We ran scalar-relativistic r2SCAN on an isolated pair of neutral Se and Te atoms (lowest electronic state found, spin-unrestricted) and found that its expectation value of S² (0.7 Å apart) is 2.02, its expectation value of S² (0.8 Å apart) is 2.02, its expectation value of S² (0.9 Å apart) is 2.01, its expectation value of S² (1 Å apart) is 2.01, its expectation value of S² (1.1 Å apart) is 2.01 and its expectation value of S² (1.2 Å apart) is 2.01.
We ran scalar-relativistic r2SCAN on a neutral I atom interacting with a neutral Tl atom in vacuum (lowest-energy state found, separate α and β spatial orbitals) and found that its expectation value of S² (1.5 Å apart) is 0.00, its expectation value of S² (1.6 Å apart) is 0.00, its expectation value of S² (1.8 Å apart) is 0.00, its expectation value of S² (2 Å apart) is 0.00, its expectation value of S² (2.2 Å apart) is 0.00 and its expectation value of S² (2.4 Å apart) is 0.00.
When an isolated pair of neutral Ag and Pb atoms (lowest electronic state found, spin-unrestricted) is calculated with scalar-relativistic r2SCAN, the expectation value of S² (0.9 Å apart) is 0.75, the expectation value of S² (1 Å apart) is 0.76, the expectation value of S² (1.1 Å apart) is 0.76, the expectation value of S² (1.2 Å apart) is 0.76, the expectation value of S² (1.3 Å apart) is 3.76 and the expectation value of S² (1.4 Å apart) is 3.76.
When a neutral Mg atom interacting with a neutral S atom in vacuum (lowest-energy state found, separate α and β spatial orbitals) is calculated with scalar-relativistic r2SCAN, the expectation value of S² (1.5 Å apart) is 0.00, the expectation value of S² (1.6 Å apart) is 0.00, the expectation value of S² (1.8 Å apart) is 0.00 and the expectation value of S² (2 Å apart) is 0.00.
We ran scalar-relativistic r2SCAN on a neutral Zn atom interacting with a neutral Xe atom in vacuum (lowest-energy state found, separate α and β spatial orbitals) and found that its expectation value of S² (2.2 Å apart) is 0.00, its expectation value of S² (2.4 Å apart) is 0.00, its expectation value of S² (2.6 Å apart) is 0.00, its expectation value of S² (2.8 Å apart) is 0.00, its expectation value of S² (3 Å apart) is 0.00 and its expectation value of S² (3.25 Å apart) is 0.00.
We ran scalar-relativistic r2SCAN on a neutral Ge atom interacting with a neutral Rh atom in vacuum (lowest-energy state found, separate α and β spatial orbitals) and found that its expectation value of S² (0.7 Å apart) is 0.76, its expectation value of S² (0.8 Å apart) is 0.76, its expectation value of S² (0.9 Å apart) is 3.76, its expectation value of S² (1 Å apart) is 3.76, its expectation value of S² (1.1 Å apart) is 0.75 and its expectation value of S² (1.2 Å apart) is 0.75.
When an isolated pair of neutral Cr and I atoms (lowest electronic state found, spin-unrestricted) is calculated with scalar-relativistic r2SCAN, the expectation value of S² (0.7 Å apart) is 3.76, the expectation value of S² (0.8 Å apart) is 0.75, the expectation value of S² (0.9 Å apart) is 0.75, the expectation value of S² (1 Å apart) is 3.76, the expectation value of S² (1.1 Å apart) is 3.76 and the expectation value of S² (1.2 Å apart) is 3.79.
We ran scalar-relativistic r2SCAN on an isolated neutral Pt–Pt atom pair (lowest-energy state found, separate α and β spatial orbitals) and found that its expectation value of S² (0.45 Å apart) is 2.01, its expectation value of S² (0.5 Å apart) is 0.00, its expectation value of S² (0.6 Å apart) is 0.77, its expectation value of S² (0.7 Å apart) is 0.88, its expectation value of S² (0.8 Å apart) is 2.01 and its expectation value of S² (0.9 Å apart) is 2.01.